H interstitial at the interface of coherently strained Si0.75Ge0.25 on Si(001), 1.3 Å into the Si from interface 1, bonded to 2 Si at charge +1, bonded to 1 Si at charge -1; TASK (remark: one site in one model; a metastable level in HSE06; the same calculation in HSE06 missed its lab check); E(+1/0) − EV, with EV of Si0.75Ge0.25: 0.48 eV; E(0/-1) − EV, with EV of Si0.75Ge0.25: 0.33 eV
H interstitial near the interface between HfO2/SiO2 and Si0.75Ge0.25(001) strained to Si, defect 0.5 Å deep in Si0.75Ge0.25 from interface 4, bottom (001) face adjoining SiO2, attached to 1 Si when its charge is +1 and 1 Si when it is -1; TASK (remark: one site in one model; one charge is only metastable; the same calculation in HSE06 missed its lab check); E(0/-1) − EV, with EV of Si0.75Ge0.25: -0.02 eV
SiO2 on Si0.75Ge0.25(001) strained to the silicon lattice, Si dangling bond (backed by two Si and one Ge, a centre of the Pb family) near the interface, Si0.75Ge0.25 side of interface 1, d = 0.9 Å; DFT (r2SCAN) (remark: one site in one model; the same calculation in HSE06 failed its lab check on Si and SiC); E(0/-1) − EV, with EV of Si0.75Ge0.25: 0.33 eV